Computed values

HISS run on LaTiPt2Ga (I-4m2) (remark: without LO-TO splitting) finished: highest optical phonon frequency at Γ = 245 cm⁻¹
HSE06 run on TaW5 (Cmmm, no. 65) (remark: without LO-TO splitting) finished: highest optical phonon frequency at Γ = 228 cm⁻¹
PET-MAD-S 1.6 (machine-learned potential) run on diindium selenide (In2Se) (R-3m, no. 166), same cell size and shape as In2S (remark: without LO-TO splitting) finished: highest optical phonon frequency at Γ = 150 cm⁻¹
PBEsol run on YRuIr (Imma, no. 74), (001)-plane biaxial strain: +1.5% (remark: without LO-TO splitting) finished: highest optical phonon frequency at Γ = 238 cm⁻¹
HSE06 run on RbBrF2 (R-3m), -0.75% biaxial strain in the (0001) plane (remark: without LO-TO splitting) finished: highest optical phonon frequency at Γ = 476 cm⁻¹
PBEsol run on TiSiC2 (P63mc, no. 186), P = 10 GPa (remark: without LO-TO splitting) finished: highest optical phonon frequency at Γ = 830 cm⁻¹
r2SCAN run on KSbS2 (P-3m1) (remark: without LO-TO splitting) finished: highest optical phonon frequency at Γ = 255 cm⁻¹
HSE06 run on In3AlN3Sb (Pmm2, no. 25) (remark: without LO-TO splitting) finished: highest optical phonon frequency at Γ = 564 cm⁻¹